Simulation summary

With r²SCAN with spin–orbit coupling, we obtain for TaSn2Na3Se6 (C2/m) a spin splitting of the valence band of 0.00 meV, a k-linear spin-splitting coefficient of the valence band of 0.00 eV Å, a conduction band spin-splitting energy of 0.00 meV and a spin-splitting strength α in the conduction band of 0.00 eV Å.
With r²SCAN with spin–orbit coupling, we obtain for AcNaF4 (P4/mmm) a spin splitting of the valence band of 0.00 meV, a k-linear spin-splitting coefficient of the valence band of 0.00 eV Å, a conduction band spin-splitting energy of 0.00 meV and a spin-splitting strength α in the conduction band of 0.00 eV Å.